Computed values

Crystal & System & Method & Remark & Result \\
\hline
4H-carborundum & point defect Ca$_\text{Si}$, on the quasi-cubic site of Si, net spin 1 μB at charge +1 and 2 μB at charge 0 & HSE06 & the spin is unsure; may be a broken-symmetry spin state; such values missed their lab check & ΔE$_{rel}$ at q = +1, initial geometry q = 0 0.38 eV; Huang–Rhys factor S for relaxation in charge state +1 from the geometry of charge state 0 6.9; effective mode energy in charge state +1, one-dimensional +1/0 configuration coordinate 47 meV; ΔE$_{rel}$ at q = 0, initial geometry q = +1 0.27 eV; Huang–Rhys factor S for relaxation in charge state 0 from the geometry of charge state +1 4.8; effective mode energy in charge state 0, one-dimensional +1/0 configuration coordinate 44 meV \\
a-InGaZnO$_{4}$ & defect-free & r²SCAN & such values missed their lab check, which had only other elements; a learned potential made the glass & site- and sample-averaged magnitude of the quadrupolar coupling C_Q for ¹¹⁵In (8 quenched samples) 200 MHz; mean absolute C_Q(¹¹⁵In), min. of 8 quenched samples 184 MHz; ¹¹⁵In ⟨abs(C_Q)⟩ (max over 8 quenched cells) 228 MHz; scatter (1σ) of the mean size of the quadrupole coupling C_Q of ¹¹⁵In (over 8 quenched samples) 15 MHz \\